First-principles data

Li$_{2}$HP$_{3}$O$_{9}$ (No. 1); DFT (r2SCAN); E$_{f}$ -2.3 eV atom⁻¹
La2Rh2Ir3B4 (Fmmm); DFT (r2SCAN); R(450 nm) 43 %; R(550 nm) 49 %; R(633 nm) 55 %; R(650 nm) 56 %